Task: estimate the r²SCAN, of the electrons alone, at long wavelengths result for KMgAsO4 [P63].
Answer: Δn 0.014 and optical refractive index 1.556